Simulation summary

Q: What does r2SCAN give for Cr3Ta2NbC6 in #156?
A: The N(E) within ~0.4 eV of EF is 0.343 states/eV per atom, the spin polarization near EF is 30.35 % and the largest local magnetic moment (spin contribution) is 2.248 Bohr magnetons.

Task: estimate the r2SCAN result for Ba2GaSn6(110) surface in #225 (7.2-Å-thick slab) (remark: doubtful).
Answer: N(E) within ~0.2 eV of EF 0.528 states/eV per atom

Q: What does N12-SX give for Cs2MgCl4 in #139?
A: The calculated band gap Eg is 6.31 eV.

Task: estimate the PBEsol result for Ga2AlTe4 in #121.
Answer: volume per atom 30.8 Å3/atom

Q: What does r2SCAN give for a slab cut parallel to the (001) plane of AuBiO2 (ca. 12 Å thick, in the ordered crystal's own setting)?
A: The E_vac − E_VBM is 4.89 eV.

Task: estimate the r²SCAN+D3(BJ) result for MgMoPd6 in #123.
Answer: N(E) within ~0.4 eV of EF 0.543 states/eV per atom

Q: What does HSE06+D3(BJ) give for a neutral Te-on-Ti antisite in ZrTiTe4 in P2/m (24-atom cell)?
A: The N(E) within ~0.4 eV of EF is 0.241 states/eV per atom.

Q: What does SCAN+rVV10 give for a neutral sulfur monovacancy in MgHg4STe4 in #44 (50-site supercell, all Δμ = 0 relative to the elemental phases) (remark: doubtful: it includes the strain energy of another functional's geometry)?
A: The E_f is 1.68 eV.

Q: What does PBEsol give for Fe8Ga in #139?
A: The polycrystalline shear wave velocity is 3.360 km/s and the elastic-constant Debye temperature TD is 500.2 K.

Q: What does r2SCAN give for a silicon atom occupying an aluminum lattice site (next to 6 Al and 8 Cu) in CoCu3Al4 in #123 (on 1 of 16 sublattice sites)?
A: The substitution energy is 1.22 eV.

Q: What does HSE12 give for PtSnS(100) surface in #29 (15.3-Å-thick slab)?
A: The calculated smallest valence-to-conduction band gap at the same k-point is 0.674 eV.

Task: estimate the r2SCAN result for BaCaAu2Bi2 in C2/m.
Answer: N(E) within ~0.4 eV of EF 0.092 states/eV per atom

Q: What does r2SCAN give for the (100) surface of SrCaAg in I4mm (7.6 Å film) (remark: doubtful: the cells may differ in a second way, such as a distortion that only some of them made, so their differences needn't come from the stated change)?
A: The E_vac − EF is 2.82 eV.

Task: estimate the BLYP result for Mg2Pd3Sn3(11-20) surface in #193 (7.9-Å-thick slab).
Answer: calculated band gap Eg 0.00 eV

Task: estimate the HSEsol result for RbNbS3(010) surface in #36 (18.2-Å-thick slab).
Answer: calculated smallest valence-to-conduction band gap at the same k-point 0.365 eV

Q: What does PBEsol give for KRhSe2 in #164?
A: The heat of formation is -0.73 eV/atom.

Task: estimate the r²SCAN+rVV10 result for a tantalum atom occupying a chromium lattice site in A15 Cr3Si (on 1 of 24 sublattice sites).
Answer: N(E) within ~0.4 eV of EF 0.631 states/eV per atom

Q: What does rev-vdW-DF2 give for Nb2WSi2 in #127 (remark: doubtful: it includes the strain energy of another functional's geometry)?
A: The heat of formation is -0.43 eV/atom.

Task: estimate the PBEsol result for a neutral chromium interstitial in KCrC4H4O10 in #12 (simulation box of 40 atoms).
Answer: largest atomic shift in the host crystal 0.768 Å

Task: estimate the MACE-MPA-0 (machine-learned potential) result for a germanium atom occupying a nitrogen lattice site (site 5 of 6) in BaN6 in #11 (on 1 of 48 sublattice sites).
Answer: substitution energy 2.73 eV

Task: estimate the r²SCAN+D4 result for Sb substituting for Se (site 2 of 2) in LaCu2BiO2Se2 in P4mm (1 in 8) (remark: doubtful).
Answer: net magnetic moment of the simulation cell (spin only) 0.333 Bohr magnetons and largest local magnetic moment (spin contribution) 0.041 Bohr magnetons

Q: What does HSE06 give for Sc5CoGa4(110) surface in #123 (4.5-Å-thick slab)?
A: The N(E) within ~0.2 eV of EF is 0.447 states/eV per atom, the spin polarization near EF is 1.22 % and the largest local magnetic moment (spin contribution) is 1.806 Bohr magnetons.

Q: What does PBEsol give for Hg substituting for Al in In5AlP4As2 in Pm (1 in 4)?
A: The substitution energy is 1.81 eV.

Task: estimate the r2SCAN result for RhAsTe in #29.
Answer: me* 1.19 mₑ

Q: What does LDA give for a neutral yttrium monovacancy in YPdAs in #157 (simulation box of 27 atoms)?
A: The calculated energy gap between occupied and unoccupied states is 0.000 eV.

Q: What does PBEsol give for V2Sn(101) surface in #139 (15.2-Å-thick slab)?
A: The E_vac − EF is 3.54 eV.

Q: What does HSE12 give for a slab cut parallel to the (0001) plane of CrCo3 (≈8 Å thick, Co → Ir substitution at the outermost Co sites) (remark: doubtful: the run may have ended in a false, metastable or unconverged electronic or spin state)?
A: The N(E) within ~0.2 eV of EF is 0.211 states/eV per atom, the spin polarization near EF is 16.96 % and the largest local magnetic moment (spin contribution) is 3.233 Bohr magnetons.

Q: What does PBEsol give for Mg2Zn2SnHg3Te8 in #5?
A: The volume per atom is 33.7 Å3/atom.

Task: estimate the optB88-vdW result for a neutral carbon monovacancy (next to 1 Nb, 4 Ta and 1 Ti) in TiTa2NbC4 in #123 (32-site supercell, all Δμ = 0 relative to the elemental phases) (remark: doubtful: it includes the strain energy of another functional's geometry).
Answer: E_f 1.19 eV

Q: What does r2SCAN give for a neutral iron monovacancy (site 2 of 3) in Fe5Co6Si in #71 (simulation box of 24 atoms)?
A: The average outward movement of the atoms coordinating the defect site is 0.013 Å and the largest atomic shift in the host crystal is 0.035 Å.

Task: estimate the LDA result for a sulfur atom occupying a nitrogen lattice site (site 2 of 2) in orthorhombic BeSiN2 in #33 (on 1 of 32 sublattice sites).
Answer: net magnetic moment of the simulation cell (spin only) 0.999 Bohr magnetons and largest local magnetic moment (spin contribution) 0.136 Bohr magnetons

Task: estimate the PBEsol result for SrZnBiF in #129.
Answer: volume per atom 22.2 Å3/atom